harmonic transition-state theory on rev-vdW-DF2 predicts that N2H4* + Cl* → NH2NH* + HCl* over Mo(110) at an Cl precoverage of 5.3 per nm² (simulation cell of 1.12 nm² in the surface plane) (remark: this method missed its lab check on clean surfaces' barriers; an adsorbed state may be short-lived; the layer rearranges into a higher form than its reference, and a lower one may exist) has a log10 of the reverse rate coefficient in s⁻¹ per surface site at 300 °C, for unit coverages of the reacting species of 9.9.